Calculated properties

compound & system & method & remark & C_Q(⁷¹Ga) [MHz] \\
\hline
amorphous InGaZnO4 of low density (5.24 g/cm³) & Ga atom (bonded to 4 O at 1.83 to 1.91 Å) (the lower in coupling of 2 such), defect-free, quenched sample 7 & HSE06 on r²SCAN geometries & such values missed their lab check; a learned potential made the glass & -16.1 \\